Simulation summary

With HSE06, we obtain for PbGeAs2 (space group P-4m2) a near-Fermi-level density of states (DOS, window half-width ≈ 0.2 eV) of 0.299 states/eV per atom and an average vF of 7.135 10⁵ m/s.
With PBEsol, we obtain for Hg3Sn2Se2Te3 (space group #12) a near-Fermi-level density of states (DOS, window half-width ≈ 0.2 eV) of 0.341 states/eV per atom, a Voigt–Reuss–Hill shear modulus of 18.33 GPa, a modulus of elasticity (Hill average) of 49.42 GPa, a ν_VRH of 0.348, a polycrystalline longitudinal elastic wave velocity vl of 3.023 km s⁻¹ and a transverse sound velocity vt of the polycrystalline aggregate of 1.460 km s⁻¹.
With optB86b-vdW, we obtain for Ti2Ni4ZnAl (space group P-3m1) a near-Fermi-level density of states (DOS, window half-width ≈ 0.2 eV) of 0.814 states/eV per atom.
Calculations on Cr2FeGaN (space group #123) with HSE06 (remark: doubtful: the result may owe much to the strain of another method's geometry) yield a near-Fermi-level density of states (DOS, window half-width ≈ 0.2 eV) of 0.270 states/eV per atom and a spin polarization near the Fermi level of -27.05 %.